{"compound": "Rb₂Hg₃Se₄", "space_group": "Ibam, #72", "method": "r2SCAN+rVV10", "mean phonon frequency ⟨ω⟩ for Rb atoms [cm⁻¹]": 63, "mean phonon frequency ⟨ω⟩ for Hg atoms [cm⁻¹]": 64, "mean phonon frequency ⟨ω⟩ for Se atoms [cm⁻¹]": 123}
{"compound": "YMn₂Ge₂", "space_group": "I4/mmm, #139", "method": "r2SCAN", "mean phonon frequency ⟨ω⟩ for Y atoms [cm⁻¹]": 118, "mean phonon frequency ⟨ω⟩ for Mn atoms [cm⁻¹]": 185, "mean phonon frequency ⟨ω⟩ for Ge atoms [cm⁻¹]": 171}
{"compound": "SrMg₂Pd", "space_group": "Cmcm, #63", "method": "r2SCAN", "mean phonon frequency ⟨ω⟩ for Sr atoms [cm⁻¹]": 94, "mean phonon frequency ⟨ω⟩ for Mg atoms [cm⁻¹]": 193, "mean phonon frequency ⟨ω⟩ for Pd atoms [cm⁻¹]": 88}
{"compound": "chalcopyrite AgAlSe2", "space_group": "I-42d", "method": "r2SCAN", "mean phonon frequency ⟨ω⟩ for Ag atoms [cm⁻¹]": 71, "mean phonon frequency ⟨ω⟩ for Al atoms [cm⁻¹]": 309, "mean phonon frequency ⟨ω⟩ for Se atoms [cm⁻¹]": 151}